Simulation summary

rev-vdW-DF2 on r2SCAN+rVV10 geometries run on a-Hf2Si2O5N2, reaction Si-N + H2 → Si-H + H-N of one molecule with one Si-N bond, at one 1.74 Å bond picked as typical, with the attacked Si bonded to 1 O and 3 N, and the leaving N to 2 Si and 1 Hf at angles of 91° and 138° to the bond (remark: the same calculation in r2SCAN+rVV10 missed its lab check on reaction energies; a learned potential made the glass; the search is unsure in glasses with a metal; the attacked bond doesn't fully break) finished: reaction energy ΔE referenced to the isolated molecule and the bare glass, negative if favorable = 1.17 eV
optB88-vdW//rev-vdW-DF2 run on loss of one H atom from adsorbed CCCH2CHC(O)O to the Ir(100) surface, leaving CCCH2CC(O)O* and H* (remark: not checked against measurements) finished: ΔE_rxn (species adsorbed separately) = -0.15 eV
rev-vdW-DF2 run on reaction H2* → 2 H* on CH3-precovered (7.7 nm⁻²), Al/Co-terminated CoAl(110), 0.91 nm² cell (remark: not checked against measurements; it may split as it lands) finished: ΔE_rxn (species adsorbed separately) = -0.86 eV
r2SCAN+rVV10 run on H-containing amorphous SiOCN (11 at.% H, simulated as Si40O40N18C10H14), reaction Si-O + HCl → Si-Cl + H-O of one molecule with one Si-O bond, at one 1.6 Å bond picked as typical, with the attacked Si bonded to 4 O, and the leaving O to 2 Si at an angle of 142° to the bond (remark: this method missed its lab check on reaction energies; the glass is a bond-switching model; the attacked bond doesn't fully break) finished: reaction energy ΔE referenced to the isolated molecule and the bare glass, negative if favorable = 1.53 eV
optB88-vdW//rev-vdW-DF2 run on reaction C6H6* → cyclo[CCHCHCHCHCH]* + H* on Si/Ti-terminated Ti5Si3(0001) (remark: not checked against measurements; the program warned about an electronic state) finished: ΔE_rxn (species adsorbed separately) = -0.74 eV
rev-vdW-DF2 run on reaction Cu(dmap)* → Cu(CH3N(CH3)CH2C(CH3)O)* + H* on Al/Cu-terminated η2-CuAl(001) (axes b < c < a), dmap: 1-dimethylamino-2-propoxide (remark: this method puts whole depositions too far uphill) finished: ΔE_rxn (species adsorbed separately) = 0.41 eV
rev-vdW-DF2 run on elementary step SiH2Cl2* → SiH2Cl* + Cl* on the Cl-precovered (9.0 per nm²) Si-terminated CoSi2(111) surface, 1.12 nm² cell (remark: not checked against measurements; the surface itself rearranges; the layer rearranges into a higher form than its reference, and a lower one may exist; may include a further rebuilding of the surface) finished: ΔE_rxn (species adsorbed separately) = 1.45 eV
r2SCAN+rVV10//rev-vdW-DF2 run on the reaction SiH2Cl2* → SiHCl2* + H* on Si-terminated PtSi(011) (axes b < a < c) precovered with 15.8 Si per nm², 1.58 nm² cell (remark: not checked against measurements; the surface itself rearranges; the layer rearranges into a higher form than its reference, and a lower one may exist; the layer rearranges into a lower form than its reference; an adsorbed state may be short-lived; the search may have missed a lower arrangement of the layer) finished: ΔE_rxn (species adsorbed separately) = -0.95 eV
HSE06-D3(BJ)//r2SCAN+rVV10 run on (100) surface of Si0.5Ge0.5 in the 2×1 reconstruction with one H at each end of every dimer, etch step (*GeH)(*Si)2SiH + F2(g) → (*Si)2SiHF + *GeHF (F2 breaking the Si-Ge dimer bond), at the Si that starts bonded to H at 1.49, Si at 2.35, Si at 2.36 and Ge at 2.46 Å, whose 2.46 Å bond breaks, 1.22 nm² cell (remark: not checked against measurements; one random arrangement of the alloy) finished: E_rxn (product minus isolated reactants) = -6.91 eV
rev-vdW-DF2 run on surface reaction Si2H6_ad → SiH3SiH2_ad + H_ad on Si-terminated Mo3Si(110) in the presence of 17.7 coadsorbed F per nm², 1.35 nm² cell (remark: not checked against measurements; the surface itself rearranges; it may split as it lands; the layer rearranges into a higher form than its reference, and a lower one may exist; an adsorbed state may be short-lived) finished: ΔE_rxn (species adsorbed separately) = 1.71 eV
RPBE//r2SCAN+rVV10 run on Ru(10-10) at a terrace loading of 1.1 Cl/nm², etch step *RuCl + *Cl → RuCl2(g) (the Ru is an adatom, and takes Cl from the terrace), 0.92 nm² cell (remark: not checked against measurements; its electronic state is in doubt; r2SCAN+rVV10's magnetism here may be an artefact; the open-shell product is less sure) finished: energy of reaction with the products at infinite separation = 4.67 eV, product desorption energy = 4.31 eV, product desorption energy, starting from its lowest-energy adsorption mode found = 4.61 eV
PBE0-D3(BJ) on r2SCAN+rVV10 geometries run on a-GeSe, reaction Ge-Se + H2 → Ge-H + H-Se of one molecule with one Ge-Se bond, at one 2.4 Å bond picked for a low product, with the attacked Ge bonded to 4 Se, and the leaving Se to 2 Ge at an angle of 94° to the bond (remark: the same calculation in r2SCAN+rVV10 missed its lab check on reaction energies; a learned potential made the glass) finished: reaction energy ΔE referenced to the isolated molecule and the bare glass, negative if favorable = 0.05 eV
r2SCAN+rVV10//rev-vdW-DF2 run on reaction TaCp(NH)* + H* → Ta(NH)* + CpH* on N-terminated ε-TaN(10-11) (remark: this method puts whole depositions too far uphill) finished: ΔE_rxn (species adsorbed separately) = 1.44 eV
rev-vdW-DF2 on r2SCAN+rVV10 geometries run on B- and P-doped silica glass with B:P:Si = 3:2:14 (simulated as Si28B6P4O75), reaction P=O + H2 → P(H)-OH of one molecule with one P=O bond, at one 1.45 Å bond picked as typical, with the attacked P bonded to O at 1.45, O at 1.57, O at 1.57 and O at 1.58 Å, and the double bond's O to 1 P (remark: the same calculation in r2SCAN+rVV10 missed its lab check on reaction energies; the glass is a bond-switching model) finished: reaction energy ΔE referenced to the isolated molecule and the bare glass, negative if favorable = 0.65 eV
r2SCAN+rVV10 run on otherwise H-covered Si(110), reaction Ga(CH3)2* + H* → GaCH3* + CH4(g) (elimination from an adsorbed fragment; the group's CH3 leaves with the other site's H, and its Ga atom bonds to that site) at two bonded surface atoms (Si-Ga(CH3)2 and Si-H), 1.25 nm² cell (remark: not checked against measurements) finished: energy of the separated products relative to the initial state = 0.97 eV, ΔE to the adsorbed products (before desorption) = 0.81 eV, desorption energy of the gas-phase product = 0.16 eV
RPBE//r2SCAN+rVV10 run on clean (10-10) surface of GaN, reaction NH3(g) → NH2* + H* (dissociative adsorption; NH2 goes to the B atom and H to the N atom) at two bonded surface atoms (bare B and bare N), 1.32 nm² cell (remark: not checked against measurements) finished: energy change on going from the separated reactants to the product = -0.58 eV
HSE06-D3(BJ)//r2SCAN+rVV10 run on β-Si3N4(0001) terminated with 6.0 NH2 and 6.0 NH groups per nm², reaction N-SiH2(NEt2)* + NH2 → N-SiH2(NH2)* + NEt2 (ligand's substitution by a radical; following N-H* + SiH2(NEt2)2 → N-SiH2(NEt2)* + HNEt2; the grafted Si is bonded to one NH of the surface), 1.50 nm² cell (remark: not checked against measurements) finished: reaction energy from separated reactants to separated products = -0.52 eV, pre-desorption reaction energy, from separated reactants to adsorbed products = -0.81 eV, desorption energy of the gaseous product = 0.29 eV
r2SCAN+rVV10 run on otherwise clean AlN(10-10), reaction Cl* + H* → HCl(g) (recombinative desorption) at two top atoms that face each other across a trough (Al-Cl and N-H), 1.23 nm² cell (remark: not checked against measurements) finished: energy of the separated products relative to the initial state = 3.30 eV
RPBE//rev-vdW-DF2 run on the reaction Ni(dmap)* → Ni(CH3N(CH3)CH2C(CH3)O)* + H* on Al-terminated NiAl(100), dmap: 1-dimethylamino-2-propoxide (remark: this method puts whole depositions too far uphill) finished: ΔE_rxn (species adsorbed separately) = 0.34 eV
rev-vdW-DF2 on r2SCAN+rVV10 geometries run on a-HfSiO4, reaction Hf-O + HBr → Hf-Br + H-O of one molecule with one Hf-O bond, at one 2.02 Å bond picked as typical, with the attacked Hf bonded to 6 O, and the leaving O to 3 Hf at angles of 113° and 147° to the bond (remark: the same calculation in r2SCAN+rVV10 missed its lab check on reaction energies; a learned potential made the glass; other bonds change too; the search is unsure in glasses with a metal; the molecule splits at another bond first; the attacked bond doesn't fully break) finished: reaction energy ΔE referenced to the isolated molecule and the bare glass, negative if favorable = 0.98 eV
rev-vdW-DF2 run on decomposition of adsorbed CHNC to adsorbed CH and adsorbed CN on Al/Ru-terminated RuAl(110) (remark: not checked against measurements) finished: ΔE_rxn (species adsorbed separately) = -0.97 eV
r2SCAN+rVV10 run on otherwise uncovered (10-10) surface of InN, reaction OH* + H* → O* + H2(g) (elimination from an adsorbed fragment; the group's H leaves with the other site's H) at two bonded surface atoms (In-OH and N-H), 1.61 nm² cell (remark: not checked against measurements; the path's product lies well above the lowest; the surface rearranged as it relaxed) finished: overall reaction energy, products separated = 4.68 eV
rev-vdW-DF2 run on formation of NH2NH* and H* from N2H4* on the Rh(111) slab with Cp preadsorbed at a surface density of 1.9 nm⁻², 1.57 nm² cell (remark: not checked against measurements) finished: ΔE_rxn (species adsorbed separately) = -0.41 eV
r2SCAN+rVV10 run on Ge(001)-(2×1) with no spectator adsorbates around the reaction site, reaction AsH2* → AsH* + H* (decomposition of an adsorbed fragment; the group's H moves to a surface Ge atom that is three or more bonds from its site, and its As atom bonds to a surface Ge atom that is two bonds from its site) at the two atoms of one dimer (Ge-AsH2 and Ge-H), 2.56 nm² cell (remark: not checked against measurements) finished: ΔE_rxn, product at the best site found = -0.29 eV
RPBE//r2SCAN+rVV10 run on amorphous SiO2 with 4.1 OH per nm², reaction O-H* + O-Zr(NEt2)3* → (O)2Zr(NEt2)2* + HNEt2 (later ligand exchange; following O-H* + Zr(NEt2)4 → O-Zr(NEt2)3* + HNEt2; the grafted Zr is bonded to one O of the surface), 1.45 nm² cell (remark: not checked against measurements; may be largely strain; one patch of a glass that a learned potential made) finished: energy of the separated products relative to the initial state = -1.11 eV, ΔE to the adsorbed products (before desorption) = -0.34 eV, desorption energy of the gas-phase product = -0.76 eV
optB88-vdW//rev-vdW-DF2 run on bond-breaking step HCOOH* → HCOO* + H* on iodine-precovered molybdenum (110), 5.3 I nm⁻², 1.12 nm² cell (remark: not checked against measurements) finished: ΔE_rxn (species adsorbed separately) = -1.18 eV
rev-vdW-DF2 run on reaction acac* → CH3C(O)CHC(CH2)O* + H* on Al-terminated Ni2Al3(10-11), acac: acetylacetonate (remark: not checked against measurements) finished: ΔE_rxn (species adsorbed separately) = -0.67 eV
RPBE//rev-vdW-DF2 run on splitting of surface-bound Si3H8 into surface-bound SiH3SiH2SiH2 and H on the Co/Si-terminated (100) face of CoSi already carrying 8.5 adsorbed chlorine atoms per square nanometer, 1.17 nm² cell (remark: not checked against measurements; the surface itself rearranges; it may split as it lands; the layer rearranges into a higher form than its reference, and a lower one may exist) finished: ΔE_rxn (species adsorbed separately) = 1.58 eV
r2SCAN+rVV10 run on a-GeO2, reaction Ge-O + HCl → Ge-Cl + H-O of one molecule with one Ge-O bond, at one 1.75 Å bond picked for a low transition state, with the attacked Ge bonded to 4 O, and the leaving O to 2 Ge at an angle of 128° to the bond (remark: this method missed its lab check on reaction energies; a learned potential made the glass) finished: reaction energy ΔE referenced to the isolated molecule and the bare glass, negative if favorable = -0.41 eV
r2SCAN+rVV10//rev-vdW-DF2 run on MoF2* + H* → MoF* + HF* reaction on the tetragonal polymorph of MoSi2, (110) surface, Mo/Si-terminated (remark: this method puts whole depositions too far uphill) finished: ΔE_rxn (species adsorbed separately) = 1.43 eV
optB88-vdW//rev-vdW-DF2 run on CHCHCCHCHCHC* → CHCCHCHCHC* + CH* on the Ni/Si-terminated NiSi(010) surface (b < a < c) (remark: not checked against measurements; the surface itself rearranges) finished: ΔE_rxn (species adsorbed separately) = 0.39 eV
optB88-vdW//rev-vdW-DF2 run on dissociation of adsorbed Mo((CH3)3CN)(N(CH3)2)2 into adsorbed Mo(N(CH3)2)2 and adsorbed (CH3)3CN on the Si-terminated (110) surface of Mo5Si3 (remark: this method puts whole depositions too far uphill) finished: ΔE_rxn (species adsorbed separately) = -0.84 eV